Computed values

Crystal, Case, Method, Remark, Initial-state O 1s core-level binding energy shift relative to the O average in the defect-free film [eV], "Initial-state contribution to the O 1s binding energy shift, referenced to the same atom with no defect present [eV]"
a-GaZnO (Ga:Zn = 5:1), "O atom (bonded to 3 Ga; 1.57 Å from the defect) at interstitial H (charge +1; as a hydroxyl; nearest metals Ga at 2.5 Å, Ga at 2.6 Å, Ga at 2.6 Å, Ga at 2.7 Å and Ga at 3.3 Å)", r²SCAN, "not checked against measurements; a learned potential made the glass; includes a lasting rearrangement of the glass; without the cell's charged background, about 0.2 eV higher per unit of positive charge; with the core hole its sign may differ", -0.05, 0.08